First-principles data

Q: What does HSE06 hybrid DFT give for HfTiNbN3 (space group P3m1) (remark: doubtful: it includes the strain energy of another functional's geometry)?
A: The formation energy from the elements is -1.54 eV per atom.

Task: estimate the r2SCAN+SOC result for Sc3Ir2Ga4 (space group C2/m, monoclinic) (remark: doubtful: it includes the strain energy of another functional's geometry).
Answer: formation energy from the elements -0.87 eV per atom